[r²SCAN with spin-orbit coupling] CaAgI3 (P-3m1): VBM spin splitting (r2SCAN) = 0.000 meV, r2SCAN Rashba coefficient α_R at the valence band maximum = 0.00 eV Å, conduction-band-edge spin splitting calculated with r²SCAN = 0.000 meV, α_R (CBM, r2SCAN) = 0.00 eV Å, valley splitting Δ_v of the valence band edge at the r²SCAN level = 0.000 meV
[r²SCAN with spin-orbit coupling] As3CsTc2W (P21/m, no. 11): VBM spin splitting (r2SCAN) = 0.000 meV, r2SCAN Rashba coefficient α_R at the valence band maximum = 0.00 eV Å, conduction-band-edge spin splitting calculated with r²SCAN = 0.000 meV, α_R (CBM, r2SCAN) = 0.00 eV Å, valley splitting Δ_v of the valence band edge at the r²SCAN level = 0.000 meV
[r²SCAN with spin-orbit coupling] B2HfO6Pb (R-3, no. 148): VBM spin splitting (r2SCAN) = 0.000 meV, r2SCAN Rashba coefficient α_R at the valence band maximum = 0.00 eV Å, conduction-band-edge spin splitting calculated with r²SCAN = 0.000 meV, α_R (CBM, r2SCAN) = 0.00 eV Å, valley splitting Δ_v of the valence band edge at the r²SCAN level = 0.000 meV
[r²SCAN with spin-orbit coupling] Ba2Lu2S5 (Amm2, no. 38): VBM spin splitting (r2SCAN) = 2 meV, r2SCAN Rashba coefficient α_R at the valence band maximum = 0.13 eV Å, fraction of the valence-band-edge spin texture along a single axis (r2SCAN) = 100 %, overall single-axis fraction of the VBM spin texture (r2SCAN) = 100 %, conduction-band-edge spin splitting calculated with r²SCAN = 0.000 meV
[r²SCAN with spin-orbit coupling] Br2Hg3Te2 (C2, no. 5): VBM spin splitting (r2SCAN) = 5 meV, r2SCAN Rashba coefficient α_R at the valence band maximum = 0.18 eV Å, fraction of the valence-band-edge spin texture along a single axis (r2SCAN) = 75 %, overall single-axis fraction of the VBM spin texture (r2SCAN) = 71 %, conduction-band-edge spin splitting calculated with r²SCAN = 14 meV
[r²SCAN with spin-orbit coupling] Cu2S4TiTl2 (P42/mcm, no. 132): VBM spin splitting (r2SCAN) = 0.000 meV, r2SCAN Rashba coefficient α_R at the valence band maximum = 0.00 eV Å, conduction-band-edge spin splitting calculated with r²SCAN = 0.000 meV, α_R (CBM, r2SCAN) = 0.00 eV Å, valley splitting Δ_v of the valence band edge at the r²SCAN level = 0.000 meV
[r²SCAN with spin-orbit coupling] bismuthinite (Bi2S3): VBM spin splitting (r2SCAN) = 0.000 meV, r2SCAN Rashba coefficient α_R at the valence band maximum = 0.00 eV Å, conduction-band-edge spin splitting calculated with r²SCAN = 0.000 meV, α_R (CBM, r2SCAN) = 0.00 eV Å, valley splitting Δ_v of the valence band edge at the r²SCAN level = 0.000 meV
[r²SCAN with spin-orbit coupling] Rb2Te2 (P2/m): VBM spin splitting (r2SCAN) = 0.000 meV, r2SCAN Rashba coefficient α_R at the valence band maximum = 0.00 eV Å, conduction-band-edge spin splitting calculated with r²SCAN = 0.000 meV, α_R (CBM, r2SCAN) = 0.00 eV Å, valley splitting Δ_v of the valence band edge at the r²SCAN level = 0.000 meV